Simulation summary

According to r²SCAN, an O atom (bonded to 1 Ga and 2 Zn; 3.87 Å from the defect) at interstitial H (charge -1; as H on metal; nearest metals Ga at 1.8 Å, In at 1.8 Å, Zn at 2.5 Å, In at 2.8 Å and Ga at 2.8 Å) in amorphous multicomponent oxide with In, Ga and Zn cations in a mole ratio of 4:2:3 (remark: not checked against measurements; a learned potential made the glass; usually not the lowest form at this charge; without the cell's charged background, about 0.2 eV higher per unit of positive charge; with the core hole its sign may differ) has an initial-state ΔBE(O 1s) vs. the O mean in the defect-free film of -0.15 eV and a defect-induced initial-state shift in the O 1s binding energy of the same atom of 0.23 eV.
At the r²SCAN level, an O atom (bonded to 1 In, 1 Ga and 1 Zn; 3.73 Å from the defect) at interstitial H (charge +1; as a hydroxyl; nearest metals Ga at 2.4 Å, Zn at 2.5 Å, Zn at 2.7 Å, Zn at 2.8 Å and Ga at 2.9 Å) in amorphous InGaZnO4 (remark: not checked against measurements; a learned potential made the glass; includes a lasting rearrangement of the glass; without the cell's charged background, about 0.2 eV higher per unit of positive charge; with the core hole its sign may differ) shows an initial-state ΔBE(O 1s) vs. the O mean in the defect-free film of -0.47 eV and a defect-induced initial-state shift in the O 1s binding energy of the same atom of 0.23 eV.
At the r²SCAN level, an O atom (bonded to 2 In and 1 Zn; to 3 In and 1 Zn without the defect; 2.57 Å from the defect) at an O vacancy holding one H (charge -1; as H on metal; the missing O was bonded to 2 In and 1 Ga; nearest metals Ga at 1.8 Å, In at 2.2 Å, In at 2.4 Å, Ga at 3.4 Å and Zn at 3.5 Å) in amorphous multicomponent oxide with In, Ga and Zn cations in a mole ratio of 3:1:2 (remark: not checked against measurements; a learned potential made the glass; it may ionize in a larger cell; metals trap two of the electrons, and in HSE06 such forms are almost never as stable as charge +1; without the cell's charged background, about 0.2 eV higher per unit of positive charge; with the core hole its sign may differ) shows an initial-state ΔBE(O 1s) vs. the O mean in the defect-free film of -0.79 eV and a defect-induced initial-state shift in the O 1s binding energy of the same atom of -0.08 eV.
According to r²SCAN, an O atom (bonded to 3 In and 1 Zn; 3.95 Å from the defect) at an O vacancy holding one H (charge -1; as H on metal; the missing O was bonded to 3 In and 1 Ga; nearest metals In at 1.6 Å, In at 1.7 Å, In at 2.5 Å, In at 3.3 Å and In at 3.4 Å) in amorphous In-Ga-Zn oxide (In:Ga:Zn = 4:1:1) (remark: not checked against measurements; a learned potential made the glass; it may ionize in a larger cell; metals trap two of the electrons, and in HSE06 such forms are almost never as stable as charge +1; without the cell's charged background, about 0.2 eV higher per unit of positive charge; with the core hole its sign may differ) has an initial-state ΔBE(O 1s) vs. the O mean in the defect-free film of 0.25 eV and a defect-induced initial-state shift in the O 1s binding energy of the same atom of 0.12 eV.
At the r²SCAN level, an O atom (bonded to 1 Ga and 3 Zn; 3.86 Å from the defect) at interstitial H (charge +1; as a hydroxyl; nearest metals Zn at 2.5 Å, In at 2.5 Å, Ga at 2.6 Å, Zn at 2.7 Å and Zn at 3.0 Å) in amorphous In-Ga-Zn oxide (In:Ga:Zn = 5:1:6) (remark: not checked against measurements; a learned potential made the glass; includes a lasting rearrangement of the glass; without the cell's charged background, about 0.2 eV higher per unit of positive charge; with the core hole its sign may differ) shows an initial-state ΔBE(O 1s) vs. the O mean in the defect-free film of 0.11 eV and a defect-induced initial-state shift in the O 1s binding energy of the same atom of -0.04 eV.
According to r²SCAN, an O atom (bonded to 2 In and 2 Zn; 3.30 Å from the defect) (the lower in shift of 2 such) at interstitial H (charge -1; as a hydroxyl; nearest metals In at 2.3 Å, In at 2.7 Å, Zn at 2.8 Å, In at 2.8 Å and Zn at 3.0 Å) in amorphous indium zinc oxide with an atomic In:Zn ratio of 1:1 (remark: not checked against measurements; a learned potential made the glass; it may ionize in a larger cell; metals trap two of the electrons, and in HSE06 such forms are almost never as stable as charge +1; includes a lasting rearrangement of the glass; without the cell's charged background, about 0.2 eV higher per unit of positive charge; with the core hole its sign may differ) has an initial-state ΔBE(O 1s) vs. the O mean in the defect-free film of -0.20 eV and a defect-induced initial-state shift in the O 1s binding energy of the same atom of -0.05 eV.
At the r²SCAN level, an O atom (bonded to 4 In; 3.80 Å from the defect) at an O vacancy (charge +2; the missing O was bonded to 4 In; nearest metals In at 2.4 Å, In at 2.5 Å, In at 2.6 Å, In at 3.1 Å and In at 3.2 Å) in amorphous indium gallium oxide with an atomic In:Ga ratio of 3:1 (remark: not checked against measurements; a learned potential made the glass; includes a lasting rearrangement of the glass; without the cell's charged background, about 0.2 eV higher per unit of positive charge; with the core hole its sign may differ) shows an initial-state ΔBE(O 1s) vs. the O mean in the defect-free film of -0.41 eV and a defect-induced initial-state shift in the O 1s binding energy of the same atom of 0.06 eV.
According to r²SCAN, an O atom (bonded to 3 In and 1 Zn; 2.90 Å from the defect) at an O vacancy holding one H (charge +1; as H on metal; the missing O was bonded to 3 In and 1 Ga; nearest metals Ga at 1.7 Å, In at 2.3 Å, In at 2.6 Å, In at 2.7 Å and In at 3.3 Å) in amorphous multicomponent oxide with In, Ga and Zn cations in a mole ratio of 3:1:1 (remark: not checked against measurements; a learned potential made the glass; without the cell's charged background, about 0.2 eV higher per unit of positive charge; with the core hole its sign may differ) has an initial-state ΔBE(O 1s) vs. the O mean in the defect-free film of 0.11 eV and a defect-induced initial-state shift in the O 1s binding energy of the same atom of 0.10 eV.
At the r²SCAN level, an O atom (bonded to 2 In and 2 Zn; 3.18 Å from the defect) at an O vacancy holding one H (charge -1; as H on metal; the missing O was bonded to 3 In and 1 Zn; nearest metals In at 1.7 Å, Zn at 2.0 Å, Zn at 2.2 Å, Zn at 2.7 Å and Zn at 3.0 Å) in amorphous indium zinc oxide with an atomic In:Zn ratio of 1:3 (remark: not checked against measurements; a learned potential made the glass; it may ionize in a larger cell; metals trap two of the electrons, and in HSE06 such forms are almost never as stable as charge +1; without the cell's charged background, about 0.2 eV higher per unit of positive charge; with the core hole its sign may differ) shows an initial-state ΔBE(O 1s) vs. the O mean in the defect-free film of 0.49 eV and a defect-induced initial-state shift in the O 1s binding energy of the same atom of 0.27 eV.
According to r²SCAN, an O atom (bonded to 2 In, 1 Ga and 1 Zn; to 1 In, 1 Ga and 1 Zn without the defect; 2.54 Å from the defect) at an O vacancy holding one H (charge -1; as H on metal; the missing O was bonded to 1 In, 1 Ga and 1 Zn; nearest metals In at 2.2 Å, In at 2.6 Å, Ga at 3.3 Å, Zn at 3.6 Å and Ga at 3.8 Å) in amorphous In-Ga-Zn oxide (In:Ga:Zn = 2:1:1) (remark: not checked against measurements; a learned potential made the glass; it may ionize in a larger cell; metals trap two of the electrons, and in HSE06 such forms are almost never as stable as charge +1; includes a lasting rearrangement of the glass; without the cell's charged background, about 0.2 eV higher per unit of positive charge; with the core hole its sign may differ) has an initial-state ΔBE(O 1s) vs. the O mean in the defect-free film of -0.59 eV and a defect-induced initial-state shift in the O 1s binding energy of the same atom of -0.11 eV.
According to r²SCAN, an O atom (bonded to 3 Ga; 2.75 Å from the defect) at an O vacancy (charge +2; the missing O was bonded to 1 In and 2 Ga; nearest metals Ga at 2.1 Å, Ga at 2.3 Å, Ga at 2.5 Å, In at 2.9 Å and Ga at 2.9 Å) in amorphous multicomponent oxide with In, Ga and Zn cations in a mole ratio of 1:4:1 (remark: not checked against measurements; a learned potential made the glass; without the cell's charged background, about 0.2 eV higher per unit of positive charge; with the core hole its sign may differ) has an initial-state ΔBE(O 1s) vs. the O mean in the defect-free film of 0.29 eV and a defect-induced initial-state shift in the O 1s binding energy of the same atom of 0.34 eV.
According to r²SCAN, an O atom (bonded to 2 In and 2 Zn; 3.03 Å from the defect) at an O vacancy holding one H (charge +1; as H on metal; the missing O was bonded to 3 In and 1 Zn; nearest metals Zn at 1.8 Å, In at 2.2 Å, In at 2.3 Å, In at 2.5 Å and In at 3.6 Å) in amorphous multicomponent oxide with In, Ga and Zn cations in a mole ratio of 5:1:3 (remark: not checked against measurements; a learned potential made the glass; without the cell's charged background, about 0.2 eV higher per unit of positive charge; with the core hole its sign may differ) has an initial-state ΔBE(O 1s) vs. the O mean in the defect-free film of 0.38 eV and a defect-induced initial-state shift in the O 1s binding energy of the same atom of 0.14 eV.
According to r²SCAN, an O atom (bonded to 2 In and 1 Ga; 3.96 Å from the defect) at interstitial H (charge -1; as H on metal; nearest metals Ga at 1.7 Å, In at 2.1 Å, In at 2.4 Å, Zn at 2.8 Å and In at 3.0 Å) in amorphous multicomponent oxide with In, Ga and Zn cations in a mole ratio of 1:2:1 (remark: not checked against measurements; a learned potential made the glass; usually not the lowest form at this charge; includes a lasting rearrangement of the glass; without the cell's charged background, about 0.2 eV higher per unit of positive charge; with the core hole its sign may differ) has an initial-state ΔBE(O 1s) vs. the O mean in the defect-free film of -0.32 eV and a defect-induced initial-state shift in the O 1s binding energy of the same atom of -0.06 eV.
According to r²SCAN, an O atom (neighbours Ga at 1.85 Å (which has 5 O), Ga at 1.87 Å (4 O), Ga at 1.92 Å (5 O)) in Ga2O3 in the amorphous phase (defect-free, quenched sample 3) (remark: not checked against measurements; a learned potential made the glass) has an initial-state ΔBE(O 1s) vs. the O mean in the defect-free film of -0.17 eV.
According to r²SCAN, an O atom (bonded to 2 Ga and 1 Zn; to 3 Ga and 1 Zn without the defect; 2.62 Å from the defect) at interstitial H (charge -1; as H on metal; nearest metals Ga at 1.6 Å, Ga at 2.5 Å, Ga at 2.8 Å, Ga at 3.0 Å and Ga at 3.3 Å) in amorphous gallium zinc oxide with an atomic Ga:Zn ratio of 5:1 (remark: not checked against measurements; a learned potential made the glass; usually not the lowest form at this charge; without the cell's charged background, about 0.2 eV higher per unit of positive charge; with the core hole its sign may differ) has an initial-state ΔBE(O 1s) vs. the O mean in the defect-free film of -0.47 eV and a defect-induced initial-state shift in the O 1s binding energy of the same atom of -0.57 eV.
According to r²SCAN, an O atom (bonded to 1 In and 3 Zn; 3.28 Å from the defect) at an O vacancy holding one H (charge -1; as H on metal; the missing O was bonded to 4 Zn; nearest metals Zn at 1.8 Å, Zn at 1.9 Å, Zn at 2.2 Å, Zn at 2.8 Å and Zn at 3.4 Å) in amorphous indium zinc oxide with an atomic In:Zn ratio of 1:5 (remark: not checked against measurements; a learned potential made the glass; it may ionize in a larger cell; metals trap two of the electrons, and in HSE06 such forms are almost never as stable as charge +1; without the cell's charged background, about 0.2 eV higher per unit of positive charge; with the core hole its sign may differ) has an initial-state ΔBE(O 1s) vs. the O mean in the defect-free film of -0.51 eV and a defect-induced initial-state shift in the O 1s binding energy of the same atom of 0.05 eV.
At the r²SCAN level, an O atom (bonded to 3 Ga; 2.85 Å from the defect) at interstitial H (charge +1; as a hydroxyl; nearest metals Ga at 2.4 Å, Ga at 2.6 Å, Zn at 2.6 Å, Zn at 2.6 Å and Zn at 2.6 Å) in amorphous gallium zinc oxide with an atomic Ga:Zn ratio of 1:1 (remark: not checked against measurements; a learned potential made the glass; includes a lasting rearrangement of the glass; without the cell's charged background, about 0.2 eV higher per unit of positive charge; with the core hole its sign may differ) shows an initial-state ΔBE(O 1s) vs. the O mean in the defect-free film of 0.30 eV and a defect-induced initial-state shift in the O 1s binding energy of the same atom of 0.04 eV.
According to r²SCAN, an O atom (bonded to 2 In, 1 Ga and 1 Zn; 2.70 Å from the defect) at interstitial H (charge -1; as H on metal; nearest metals Ga at 1.7 Å, Zn at 1.7 Å, In at 3.0 Å, Ga at 3.0 Å and In at 3.2 Å) in amorphous multicomponent oxide with In, Ga and Zn cations in a mole ratio of 2:2:1 (remark: not checked against measurements; a learned potential made the glass; usually not the lowest form at this charge; includes a lasting rearrangement of the glass; without the cell's charged background, about 0.2 eV higher per unit of positive charge; with the core hole its sign may differ) has an initial-state ΔBE(O 1s) vs. the O mean in the defect-free film of -0.37 eV and a defect-induced initial-state shift in the O 1s binding energy of the same atom of -0.07 eV.
According to r²SCAN, an O atom (bonded to 3 In and 1 Ga; 3.22 Å from the defect) at an O vacancy (charge +2; the missing O was bonded to 1 In and 2 Ga; nearest metals Ga at 2.1 Å, In at 2.4 Å, Ga at 2.6 Å, In at 3.3 Å and In at 3.3 Å) in amorphous indium gallium oxide with an atomic In:Ga ratio of 2:1 (remark: not checked against measurements; a learned potential made the glass; without the cell's charged background, about 0.2 eV higher per unit of positive charge; with the core hole its sign may differ) has an initial-state ΔBE(O 1s) vs. the O mean in the defect-free film of 0.27 eV and a defect-induced initial-state shift in the O 1s binding energy of the same atom of 0.20 eV.
According to r²SCAN, an O atom (bonded to 4 In; 3.04 Å from the defect) at an O vacancy (charge +2; the missing O was bonded to 4 In; nearest metals In at 2.1 Å, In at 2.2 Å, In at 2.4 Å, In at 2.8 Å and In at 3.6 Å) in amorphous indium zinc oxide with an atomic In:Zn ratio of 5:1 (remark: not checked against measurements; a learned potential made the glass; without the cell's charged background, about 0.2 eV higher per unit of positive charge; with the core hole its sign may differ) has an initial-state ΔBE(O 1s) vs. the O mean in the defect-free film of 0.40 eV and a defect-induced initial-state shift in the O 1s binding energy of the same atom of 0.01 eV.
At the r²SCAN level, an O atom (neighbours Ga at 1.86 Å (which has 5 O), Zn at 2.01 Å (5 O), In at 2.13 Å (6 O)) in amorphous multicomponent oxide with In, Ga and Zn cations in a mole ratio of 3:2:1 (defect-free, quenched sample 2) (remark: not checked against measurements; a learned potential made the glass) shows an initial-state ΔBE(O 1s) vs. the O mean in the defect-free film of -0.76 eV.
At the r²SCAN level, an O atom (bonded to 4 In; 2.33 Å from the defect) at an O vacancy holding two H (charge +2; as one H on metal and a hydroxyl; the missing O was bonded to 4 In; nearest metals In at 2.0 Å, In at 2.3 Å, In at 2.4 Å, In at 3.0 Å and In at 3.7 Å) in In2O3 in the amorphous phase (remark: not checked against measurements; a learned potential made the glass; without the cell's charged background, about 0.2 eV higher per unit of positive charge; with the core hole its sign may differ) shows an initial-state ΔBE(O 1s) vs. the O mean in the defect-free film of -0.41 eV and a defect-induced initial-state shift in the O 1s binding energy of the same atom of 0.32 eV.
According to r²SCAN, an O vacancy (charge +2) in amorphous In-Ga oxide (In:Ga = 1:2) (remark: not checked against measurements; a learned potential made the glass; without the cell's charged background, about 0.2 eV higher per unit of positive charge; with the core hole its sign may differ; some sites include a lasting rearrangement of the glass) has an initial-state O 1s core-level shift (CLS) in binding energy versus the same atoms in the pristine host, averaged first over O within a 4 Å radius of the defect and then over 8 defect sites of 0.20 eV, a defect-induced change in the average initial-state 1s binding energy of the same oxygen atoms within 4 Å of the defect (minimum across 8 sites) of -0.03 eV and an initial-state O 1s core-electron binding energy shift (ΔCEBE) from the same atoms in the defect-free host, averaged over O within 4 Å of the defect, maximum of 8 sites sampled of 0.33 eV.
At the r²SCAN level, an O atom (bonded to 1 In and 2 Ga; 3.12 Å from the defect) at an O vacancy (charge 0; the missing O was bonded to 2 In and 1 Ga; nearest metals Ga at 1.5 Å, In at 1.7 Å, In at 2.7 Å, Ga at 3.1 Å and Ga at 3.2 Å) in amorphous indium gallium oxide with an atomic In:Ga ratio of 1:1 (remark: not checked against measurements; a learned potential made the glass; with the core hole its sign may differ) shows an initial-state ΔBE(O 1s) vs. the O mean in the defect-free film of 0.29 eV and a defect-induced initial-state shift in the O 1s binding energy of the same atom of 0.23 eV.